Calculated properties

- Mo(CH2CHCHCH2)2* → Mo(CH2CHCHCH2)(CH2CHCHCH)* + H* on Mo(110): RPBE//rev-vdW-DF2 (remark: the barrier may be far too high, as the path may not begin at the reactant's lowest pose) activation energy (Ea) relative to the adsorbed reactant state 0.84 eV
- IrH* → Ir* + H* step on the mixed Al–Ir-terminated IrAl(110) slab: RPBE//rev-vdW-DF2 activation energy (Ea) relative to the adsorbed reactant state 0.03 eV
- reaction Ru(cymene)* → Ru(cyclo[C(CH(CH2)(CH3))CHCHC(CH3)CHCH])* + H* on Ru(10-15), cymene: p-cymene: RPBE//rev-vdW-DF2 activation energy (Ea) relative to the adsorbed reactant state 0.31 eV
- dissociation of adsorbed cyclo[C(CH2CH3)(O)CHCHCHCH] into adsorbed EtCp and adsorbed O on the Rh(111) surface: r²SCAN+rVV10//rev-vdW-DF2 (remark: the same calculation in rev-vdW-DF2 missed its lab check; the slab's lower magnetic state isn't used) activation energy (Ea) relative to the adsorbed reactant state 0.38 eV
- Ir(211) surface reaction CF3COCHCOCF3(ad) → CF3C(O)CC(CF3)O(ad) + H(ad), hfac: hexafluoroacetylacetonate: optB88-vdW//rev-vdW-DF2 (remark: the same calculation in rev-vdW-DF2 missed its lab check) activation energy (Ea) relative to the adsorbed reactant state 0.80 eV
- splitting of chemisorbed MoOCl4 into adsorbed MoCl4 and an oxygen adatom on Si-terminated MoSi2(112) with the tetragonal structure: RPBE//rev-vdW-DF2 (remark: the surface itself rearranges; an earlier saddle may be higher; it probably has a faster way to split; only an estimate, as no saddle converged; further bonds break past the saddle) activation energy (Ea) relative to the adsorbed reactant state 0.64 eV, transition-state energy relative to the gas-phase reactant -0.91 eV
- cyclo[CCCHCHCH]* to CHCHCHCC* over Al-terminated Al3Ta(110): r²SCAN+rVV10//rev-vdW-DF2 (remark: the same calculation in rev-vdW-DF2 missed its lab check) activation energy (Ea) relative to the adsorbed reactant state 1.57 eV
- COOH* dissociation into CO2* and H* on the Si-terminated C49-TiSi2(021) surface (a < c < b): optB88-vdW//rev-vdW-DF2 (remark: the same calculation in rev-vdW-DF2 missed its lab check) activation energy (Ea) relative to the adsorbed reactant state 0.75 eV
- reaction Al(CH3CH(CH2)CH3)2(iPr-amd)* → Al(CH3CH(CH2)CH3)(iPr-amd)* + CH3CH(CH2)CH3* on Al-terminated θ-CuAl2(001), iPr-amd: N,N'-diisopropylacetamidinate: r²SCAN+rVV10//rev-vdW-DF2 (remark: the same calculation in rev-vdW-DF2 missed its lab check) activation energy (Ea) relative to the adsorbed reactant state 0.91 eV, transition-state energy relative to the gas-phase reactant -0.19 eV
- decomposition of adsorbed Al(N(CH3)2)Cl to surface-bound Al(N(CH3)2) and an adsorbed chlorine atom on the Al/Co-terminated (110) surface of CoAl: r²SCAN+rVV10//rev-vdW-DF2 (remark: the same calculation in rev-vdW-DF2 missed its lab check; the slab's lower magnetic state isn't used) activation energy (Ea) relative to the adsorbed reactant state 0.36 eV
- CH2NC* dissociation into CH2* and CN* on the Co/Si-terminated CoSi(100) surface: optB88-vdW//rev-vdW-DF2 (remark: the same calculation in rev-vdW-DF2 missed its lab check) activation energy (Ea) relative to the adsorbed reactant state 1.02 eV